When the reaction RuCl4(g) + 2 [Al(CH3)2Cl]2(g) → Ru(s) + 4 Al(CH3)Cl2(g) + 4 CH3(g) is calculated with ωB97M-V with measured sublimation enthalpies (remark: this method missed its lab check), the ΔrH(298 K) is 2.52 eV.
When the reaction MoO2Cl2(g) + 5/3 BH3(g) → Mo(s) + 2/3 BCl3(g) + BH2OH(g) + H2O(g) is calculated with CCSD(T) with measured sublimation enthalpies, the ΔrH(298 K) is -3.57 eV.
We ran ωB97M(2) with measured sublimation enthalpies on the reaction Al(C2H5)3(g) + 1/2 [NiCl2]2(g) → Ni(s) + Al(C2H5)Cl2(g) + C2H4(g) + C2H6(g) (remark: the same calculation in ωB97M-V missed its lab check) and found that its ΔrH(298 K) is -2.48 eV.
We ran CCSD(T) with measured sublimation enthalpies on the reaction IrCp(CO)2(g) + 29/2 O3(g) → Ir(s) + 7 CO2(g) + 29/2 O2(g) + 5/2 H2O(g) and found that its ΔrH(298 K) is -55.35 eV.
We ran ωB97M-V with measured sublimation enthalpies on the reaction Cu(hfac)2(g) + SiH4(g) → Cu(s) + SiH3OC(CF3)(CHC(CF3)(O))(g) + Hhfac(g) (Hhfac: hexafluoroacetylacetone (enol), hfac: hexafluoroacetylacetonate) (remark: this method missed its lab check) and found that its ΔrH(298 K) is -1.06 eV.
We ran ωB97M-V with measured sublimation enthalpies and rev-vdW-DF2's formation energy of the solid on the reaction CoCp2(g) + 2/3 Si3H8(g) → CoSi2(s) + 5 C2H2(g) + 8/3 H2(g) (remark: this method missed its lab check) and found that its ΔrH(298 K) is 6.81 eV.
When the reaction 1/2 [RhCl(PF3)2]2(g) + 1/2 Zn(C2H5)2(g) → Rh(s) + 1/2 ZnCl2(g) + 2 PF3(g) + 1/2 C2H4(g) + 1/2 C2H6(g) is calculated with ωB97M(2) with measured sublimation enthalpies (remark: the same calculation in ωB97M-V missed its lab check), the ΔrH(298 K) is 0.40 eV.
When the reaction Ru(acac)2(CO)2(g) + AlCl3(g) + 7/2 H2(g) → RuAl(s) + CH3CCC(CH3)O(g) + CH3CHO(g) + CH3CCH(g) + 2 CO(g) + 3 HCl(g) + 2 H2O(g) (acac: acetylacetonate) is calculated with ωB97M(2) with measured sublimation enthalpies and rev-vdW-DF2's formation energy of the solid (remark: the same calculation in ωB97M-V missed its lab check), the ΔrH(298 K) is 6.83 eV.